Simulation summary

PBEsol predicts that Nb3VWC5 [R3m] has an electronic density of states near the Fermi level (within about 0.2 eV) of 0.457 states/eV per atom.
LDA predicts that MoSn2S2Se4 [P-3m1] has an electronic density of states near the Fermi level (within about 0.2 eV) of 0.236 states/eV per atom.
LDA predicts that niobium phosphide (NbP) [P-6m2] has an electronic density of states near the Fermi level (within about 0.2 eV) of 0.259 states/eV per atom, an average band velocity magnitude at E_F of 3.278 10⁵ m/s and an energy relative to the I41md phase of 11.06 meV/atom.
r2SCAN gives ordered Hf0.5Zr0.25Ti0.25Si [Pm] (-1.6% biaxial strain parallel to (010)) an electronic density of states near the Fermi level (within about 0.2 eV) of 0.217 states/eV per atom, an E_strained − E_unstrained of 8.294 meV/atom and an average in-plane normal stress (+ tensile, − compressive) of -5.137 GPa.
rSCAN gives body-centered cubic niobium an electronic density of states near the Fermi level (within about 0.2 eV) of 1.395 states/eV per atom and an average band velocity magnitude at E_F of 6.059 10⁵ m/s.
PBE gives KCdWNbO6 [F-43m] an electronic density of states near the Fermi level (within about 0.2 eV) of 0.295 states/eV per atom.
WC gives Ag4AuCuSn2 [Amm2] (on the lattice of Ni4AuCuSn2) an electronic density of states near the Fermi level (within about 0.2 eV) of 0.226 states/eV per atom.
PBEsol predicts that Rb3Y2P3 [R-3m] has an electronic density of states near the Fermi level (within about 0.2 eV) of 0.516 states/eV per atom.